Computed values

HSE06//r²SCAN+rVV10 gives the reaction 1/2 O2(g) → O(surface) on monolayer MoS2 + 0.7 O/nm² adsorbed (lateral cell area of 1.40 nm²) (remark: not checked against measurements) a mean reaction energy (from zero up to this coverage) of -0.34 eV.
r²SCAN+rVV10 gives an F atom (in F5W; bonded to W, and to Al of the surface; F-W 2.07 Å, F-surface Al 1.87 Å; one of 2 alike) of reacted WF6 (split into F5W (on Al and Ni) and F (on Al)) on bare NiAl(110) surface (coverage = 1.08/nm2) (remark: other products may be lower) a height above the adsorbate-free surface's top heavy atom of 2.0 Å.
PBEsol on HSE06 geometries gives the Al_{Zn}–V_{In} pair in monoclinic InGaZnO4 (space group P2/m, monoclinic) (Ga and Zn ordered in rows, charge -1, spin 1/2, on the In site with 6 O at a mean 2.19 Å, about Cs symmetry, nucleus: Zn with 5 O at 1.96 to 2.22 Å, 2.02 Å from the atom with the most spin) a quadrupole coupling eQVzz/h of ⁶⁷Zn of -12.8 MHz and a net spin on the atom (in its Voronoi cell) of 0.042 electrons.
hybrid DFT (HSE06) predicts that the V_{O}–V_{O} pair in quartz (SiO2) (space group P3_221, trigonal) (charge -1, spin 1/2, about C2 symmetry, nucleus: O with 2 Si at 1.59 to 1.66 Å, 3.27 Å from the atom with the most spin, mean of 2 alike) has an isotropic ¹⁷O hyperfine coupling a of -15.9 MHz, an axial ¹⁷O hyperfine coupling b (A∥ = a + 2b) of -1.13 MHz, a quadrupole coupling eQVzz/h of ¹⁷O of -5.54 MHz, a field-gradient asymmetry η of 0.12, a net spin on the atom (in its Voronoi cell) of 0.009 electrons and a net s spin on the atom (in its PAW sphere) of 0.002 electrons.
transition-state theory on rev-vdW-DF2 with r²SCAN+rVV10's prefactor predicts that an individual Rh atom on an uncovered InP(110) substrate (remark: the same calculation in r2SCAN+rVV10 missed its lab check on barriers; it lies within the top layers, so is no ordinary adatom) has a rate per path of hopping in the easiest direction (25 °C) of 16000 s⁻¹, a rate per path of hopping in the easiest direction (100 °C) of 690000 s⁻¹, a rate per path of hopping in the easiest direction (250 °C) of 5e+07 s⁻¹ and a rate per path of hopping in the easiest direction (400 °C) of 5.5e+08 s⁻¹.
HSE06 ΔSCF on r²SCAN geometries gives the Sn_{Hf}–Sn_{Hf} pair in m-HfO2 (charge 0, atom: Sn with 7 O at 2.04 to 2.43 Å, part of the defect) (remark: such values missed their lab check, which had only other elements) a core-level Sn 3d binding-energy shift (relative to Sn on Hf's site at charge 0) of 0.01 eV.
RPBE on rev-vdW-DF2 geometries gives one potassium atom on an unsupported 1H-TaS2 monolayer with a pair of sulfur vacancies stacked directly above one another in the two faces (remark: the same calculation in r2SCAN+rVV10 missed its lab check) an energy relative to the free atom (at the transition state for passing through) of 1.81 eV and an energy relative to an adatom on the pristine sheet (at the transition state for passing through) of 4.80 eV.
HSE06 on r²SCAN+rVV10 geometries gives a free-standing (100) film of 7 cation layers cut from tetragonal (P42/nmc) Hf0.5Zr0.5O2 (indexed on a 3.6 × 3.6 × 5.2 Å cell, Hf and Zr in alternate planes, bare) (remark: not checked against measurements; the film left that phase as it relaxed, and what it became depends on the search) an excess energy per surface area (mean of both faces, relative to the crystal) of 1.409 J/m², an energy relative to the bulk monoclinic (P21/c) phase of 590.3 meV per cation and a magnitude of the difference between its faces' vacuum levels of 0.00 eV.
r²SCAN+rVV10 gives Cl2 adsorbed on TiN(111), with a full layer of O in the places of the next N (coverage 1.08 per nm², intact) (remark: an idealized termination; at best metastable, as a reacted form is lower in r2SCAN+rVV10) a deformation energy of the surface of 0.00 eV, a deformation energy of the adsorbate of 0.00 eV, an interaction energy of the deformed adsorbate and surface of -0.25 eV, a nonlocal dispersion term of the adsorption energy of -0.18 eV, a zero-point energy change on adsorption of 0.01 eV and a highest harmonic wavenumber of the adsorbate of 552 cm-1.
r²SCAN on r²SCAN+rVV10 geometries predicts that a surface O atom (bonded to H and Ga, and to Hf of the adsorbate; 0.3 Å below the adsorbate-free surface's top heavy atom; one of 2 alike) beside the adsorbed product of the step O-H* + HfCl4 → O-HfCl3* + HCl on OH-covered β-Ga2O3(010) (terminal hydroxyl density 5.8 nm⁻², bridging hydroxyl density 5.8 nm⁻²) (coverage = 0.73/nm2) (remark: the product may have lower forms) has a Bader charge of O (ground state) of -1.33 e and a Bader charge of O (with the core hole, counting its charge) of -0.82 e.
r²SCAN+rVV10 gives propene adsorbed on hydroxylated α-Al2O3(0001), with 15.3 bridging OH per nm² (adsorbed as the whole molecule, 0.73 per square nanometre) a net Bader charge on the adsorbate of 0.02 e and a vacuum level shift on adsorption of -0.02 eV.
LAK with a full core hole on r²SCAN geometries gives an O atom (neighbours Ga at 1.80 Å (which has 4 O), Ga at 2.06 Å (6 O), In at 2.11 Å (5 O); 3.51 Å from the defect) at an O vacancy (charge 0; the missing O was bonded to 1 In, 1 Ga and 2 Zn; nearest metals Zn at 1.6 Å, Zn at 1.7 Å, In at 2.1 Å, Ga at 2.9 Å and Ga at 3.7 Å) in amorphous oxide with a metal composition of In:Ga:Zn = 1:1:2 (1 eV broadening, energies calibrated against the measured ZnO peak) (remark: such values missed their lab check; a learned potential made the glass; includes a lasting rearrangement of the glass) an onset of the O K-edge absorption (where the cross-section reaches 0.25 Mb) of 531.66 eV, a centroid of the O K-edge absorption (over 528 to 548 eV) of 538.70 eV, a peak energy of the O K-edge absorption (1st of 4 peaks) of 533.3 eV, a peak energy of the O K-edge absorption (2nd of 4 peaks) of 535.5 eV, a peak energy of the O K-edge absorption (3rd of 4 peaks) of 540.1 eV and a peak energy of the O K-edge absorption (4th of 4 peaks) of 546.6 eV.
r²SCAN+rVV10//rev-vdW-DF2 gives the reaction 5/2 Mo3Si(s) + Si2H6(g) → 3/2 Mo5Si3(s) + 3 H2(g) (remark: not checked against measurements) an electronic reaction energy of -2.01 eV, a reaction free energy with each gas at 1 bar (200 °C) of -3.03 eV, a reaction free energy with each gas at 1 bar (300 °C) of -3.21 eV and a reaction free energy with each gas at 1 bar (400 °C) of -3.41 eV.
r²SCAN-D4/SMD//B3LYP-D4 gives Zr silicate Zr-O bond cleavage by H3PO4 (Zr(OH)3-OSi(OH)3 cluster, water as solvent) (3 additional explicit H₂O, etchant at 1 mol L⁻¹, path starting with binding of the new group at the metal center) (remark: this method missed its lab check; includes the metal's uptake of water; the metal may hold too few waters; forms with a further bridge, which can be much lower, were left out) a Gibbs energy of the reactant complex relative to the separated reactants (25 °C) of -68.7 kJ/mol, a Gibbs energy of the first transition state relative to the separated reactants (Zr-O forms, 25 °C) of -33.9 kJ/mol, a Gibbs energy of the first intermediate relative to the separated reactants (with the bond whole and a new group other than water on the metal, 25 °C) of -86.1 kJ/mol, a Gibbs energy of the second intermediate relative to the separated reactants (with the bond whole and a new group other than water on the metal, 25 °C) of -52.8 kJ/mol, a Gibbs energy of the third transition state relative to the separated reactants (Zr-O breaks, 25 °C) of -38.5 kJ/mol and a Gibbs energy of the product complex relative to the separated reactants (25 °C) of -55.1 kJ/mol.
RPBE//rev-vdW-DF2 predicts that OSiO adsorbate on Ni-terminated δ-Ni2Si(100) (lattice axes b < a < c) (remark: the same calculation in rev-vdW-DF2 missed its lab check) has a formation energy (against H2O(g), SiH4(g) and H2(g)) of -0.87 eV.
DFT-PBEsol predicts that calcium- and germanium-codoped wurtzite GaN, with 8.33% and 8.33% of cation sites occupied, respectively (no applied stress, one quasirandom Ga40Ca4Ge4N48 supercell, single-domain homogeneous reversal by way of the h-BN-type structure) (remark: the same calculation in r2SCAN+rVV10 missed its lab check; real films switch at far lower fields) has an intrinsic coercive field from the path's steepest slope (forward) of 39.2 MV/cm and an intrinsic coercive field from the path's steepest slope (backward) of 39.1 MV/cm.
transition-state theory on HSE06-D3(BJ)//r²SCAN+rVV10 with a CCSD(T) cluster correction gives the reaction CH3* + H* → CH4(g) (recombinative desorption) at neighbouring atoms of two dimers in one row (Si-CH3 and Ge-H) on otherwise H-covered Si(001)-2×1 (2.36 nm² cell) (remark: r2SCAN+rVV10 missed its lab check on barriers; a state with two lone dangling bonds may have a lower, spin-polarized form) a log10 of the rate constant of crossing the barrier in s⁻¹ (400 °C) of -9.3, a log10 of the rate constant of crossing the barrier in s⁻¹ (600 °C) of -4.1, a log10 of the rate constant of crossing the barrier in s⁻¹ (800 °C) of -0.9 and a log10 of the rate constant of crossing the barrier in s⁻¹ (1000 °C) of 1.4.
r²SCAN+rVV10 predicts that tetragonal (P42/nmc) Hf0.5Zr0.5O2 with Al on 6.25% of the cation sites and compensating vacancies on 1.56% of the O sites (clamped to the polar phase's (111) plane at -1% biaxial strain, in its own lowest orientation, one quasi-random Hf15Zr15Al2O63 cell) (remark: the tetragonal cell is distorted, and is tetragonal only on average) has an effective coordination number of O of 3.2 and a mean bond length of O of 2.110 Å.
scalar-relativistic CCSD(T) predicts that the Mg + P system (two neutral atoms in free space) (most stable electronic state found, E = 0 for the dissociated atoms) (remark: not checked against measurements) has an interaction energy (1.5 Å apart) of 9.138 eV, an interaction energy (1.6 Å apart) of 6.025 eV and an interaction energy (1.8 Å apart) of 2.195 eV.
HSE06 on r²SCAN geometries predicts that an In atom (neighbours O at 2.11, 2.15, 2.17, 2.19 and 2.20 Å; H at 2.39 Å; nearest metal In at 3.28 Å; 2.39 Å from the defect) at interstitial H (charge 0; as H on metal; nearest metals Zn at 1.7 Å, In at 2.4 Å, Zn at 2.8 Å, In at 2.9 Å and Zn at 3.1 Å) in amorphous InZnO_x (In/Zn = 1/2) (remark: a learned potential made the glass; the structure isn't a minimum in HSE06; this method's Ga and In couplings were 30 to 70% too small in two measured radicals; the isotropic part lacks core polarization; this form is never the stable one in HSE06) has an isotropic ¹¹⁵In hyperfine coupling of -110 MHz, a principal ¹¹⁵In hyperfine value (smallest in size) of -99.0 MHz, a principal ¹¹⁵In hyperfine value (middle in size) of -116 MHz and a principal ¹¹⁵In hyperfine value (largest in size) of -116 MHz.
binary-encounter-Bethe (BEB) theory on Hartree-Fock orbitals with an ωB97M-V threshold gives gaseous SiH2=NH (name: silanimine) (remark: not checked against measurements) an electron energy at the peak of the ionization cross section of 68 eV.
r²SCAN+rVV10 predicts that C2H6 on an unpassivated Si(100) wafer surface, p(2×2) with buckled dimers (adsorbed as the whole molecule, 0.85 per square nanometre) (remark: this method missed its lab check) has an adsorption energy (negative if bound) of -0.27 eV.
harmonic transition-state theory on rev-vdW-DF2 gives the reaction NH3* + O* → NH2* + OH* on the Co(0001) surface (remark: this method missed its lab check on barriers) a log10 of the backward rate constant in s⁻¹ (300 °C, per site at unit coverages) of 7.6.
r²SCAN+rVV10 predicts that hydroxylated rutile SnO2(110) with 4.7 terminal OH and 4.7 bridging OH per nm², with HBr adsorbed (adsorbed as the whole molecule, 0.78 per square nanometre) (remark: at best metastable, as a reacted form is lower in r2SCAN+rVV10) has a deformation energy of the surface of 0.04 eV, a deformation energy of the adsorbate of 0.01 eV, an interaction energy of the deformed adsorbate and surface of -0.36 eV, a nonlocal dispersion term of the adsorption energy of -0.14 eV, a zero-point energy change on adsorption of 0.04 eV and a highest harmonic wavenumber of the adsorbate of 2325 cm-1.
r²SCAN+rVV10 predicts that the reaction OH* + AcOH → OAc* + H2O (AcOH = acetic acid) on m-ZrO2(-111) hydroxylated with 4.5 bridging OH nm⁻² (lateral cell area: 1.33 nm²) (remark: not checked against measurements; the product isn't quite the equation's) has a reaction energy (from the separated reactants to the adsorbed products) of -1.70 eV and a reaction energy (from the separated reactants to the separated products) of -1.11 eV.
DFT (r2SCAN) gives a Ga atom (bonded to 4 O; to 5 O without the defect; 2.34 Å from the defect) at an O vacancy holding one H (charge +1; as H on metal; the missing O was bonded to 1 In and 3 Ga; nearest metals Ga at 1.6 Å, Ga at 2.3 Å, In at 2.4 Å, Ga at 2.5 Å and Ga at 3.1 Å) in amorphous oxide with a metal composition of In:Ga:Zn = 1:3:2 (remark: not checked against measurements; a learned potential made the glass; without the cell's charged background, about 0.2 eV higher per unit of positive charge; with the core hole its sign may differ) an initial-state Ga 1s binding-energy shift (relative to its element's mean in the defect-free film) of 0.41 eV and an initial-state Ga 1s binding-energy shift (relative to the same atom without the defect) of 0.21 eV.
DFT (r2SCAN) predicts that an O atom (bonded to 1 In, 2 Ga and 1 Zn; 3.78 Å from the defect) at interstitial H (charge -1; as H on metal; nearest metals Ga at 1.7 Å, In at 2.1 Å, In at 2.4 Å, Zn at 2.8 Å and In at 3.0 Å) in amorphous oxide with a metal composition of In:Ga:Zn = 1:2:1 (remark: such values missed their lab check; a learned potential made the glass; usually not the lowest form at this charge; includes a lasting rearrangement of the glass; the sign means little, as η is near 1) has a quadrupole coupling C_Q of ¹⁷O of 3.47 MHz and a field-gradient asymmetry η of 0.94.
scalar-relativistic PBE0 gives an isolated pair of neutral Co and Lu atoms (lowest electronic state found, head-on collision, by centre-of-mass energy) (remark: not checked against measurements) a distance of closest approach (at 1 eV) of 1.687 Å, a distance of closest approach (at 3 eV) of 1.587 Å, a distance of closest approach (at 10 eV) of 1.433 Å, a distance of closest approach (at 30 eV) of 1.255 Å, a distance of closest approach (at 100 eV) of 1.035 Å and a distance of closest approach (at 300 eV) of 0.835 Å.
rev-vdW-DF2//r²SCAN+rVV10 gives atomic Cl adsorbed on the clean NiO(100) surface (adsorbate loading of 0.73 per nm²) (remark: not checked against measurements; no Hubbard U) an adsorption energy (negative if bound) of -2.77 eV and an adsorption energy (against half a free Cl2 molecule) of -1.35 eV.
r²SCAN+rVV10 predicts that Ag single atom on freestanding graphene with a V_6 hole (one C6 ring removed) edged by 6 substitutional O atoms (at its final position after adsorption) (remark: this method missed its lab check) has a distance from the sheet's mid-plane of 1.43 Å.
ωB97M-V without VV10//ωB97X-D3(BJ) gives gaseous WSF2 (name: difluorosulfidotungsten) (remark: not checked against measurements) a mean static electronic polarizability of 9.21 Å³.
RPBE//rev-vdW-DF2 gives CH3CHCH2* → CH3CHCH* + H* on Hf/N-terminated HfN(100) (remark: the program warned about an electronic state) an activation barrier from the adsorbed reactant of 0.98 eV and an energy of the transition state relative to the gas-phase reactant of 0.75 eV.